Computed values

(001) CuCl2 surface, reaction Cu* + 2 Cl* + 2 NH3(g) → Cu vacancy + CuCl2(NH3)2(g) at a top Cu atom (originally bonded to 4 Cl), cell area 1.67 nm² / RPBE//r2SCAN+rVV10 (remark: not checked against measurements; a lower magnetic state may exist; its electronic state is in doubt) / total reaction energy per atom removed: -0.24 eV
isolated Mo adatom on H-covered Ru(0001) (1 ML H, fcc sites) / rev-vdW-DF2 (remark: the same calculation in r2SCAN+rVV10 missed its lab check on metal adatoms; the adatom is metastable, as it's lower once it enters or rearranges the surface) / adatom adsorption energy E_ads (gas-phase atom as zero, negative if bound): -3.616 eV
I in place of one W atom 5.1 Å below the Si-terminated tetragonal WSi2(112) surface / rev-vdW-DF2 (remark: metastable, as a structure with a displaced host atom lies lower) / vertical position of I above the clean surface's outermost atoms: -4.54 angstrom / displacement Δr of I from its nominal lattice site: 0.57 angstrom / shortest I–Si distance: 2.67 angstrom / shortest I–W distance: 2.84 angstrom / partial charge on I from Bader analysis: -0.28 e / maximum host-atom displacement: 0.75 angstrom
amorphous SiOCN (hydrogen content 11 at.%, cell composition Si40O40N18C10H14), reaction Si-C + HF → Si-F + H-C of one molecule with one Si-C bond, at one 1.84 Å bond picked for a low transition state, with the attacked Si bonded to 2 O, 1 N and 1 C, and the leaving C to 4 Si at angles of 96°, 103° and 119° to the bond / transition-state theory on r2SCAN+rVV10 (remark: not checked against measurements; the glass is a bond-switching model; other bonds change too; the highest of 2 saddles; the H passes by way of another atom; a higher saddle may lie on the way; no tunnelling or back reaction) / log10 of the pre-exponential factor in s⁻¹ at 25 °C, including the zero-point contribution: 11.7 / log10(k/s⁻¹) at 400 °C, with the molecule already next to the bond: 1.5 / base-10 logarithm of the per-bond reaction rate in s⁻¹ under equilibrium with the gas phase (p = 1 bar, T = 400 °C): -1.2 / log10 of the pre-exponential factor in s⁻¹ at 400 °C, including the zero-point contribution: 11.6 / log10(k/s⁻¹) at 900 °C, with the molecule already next to the bond: 5.7 / base-10 logarithm of the per-bond reaction rate in s⁻¹ under equilibrium with the gas phase (p = 1 bar, T = 900 °C): 1.7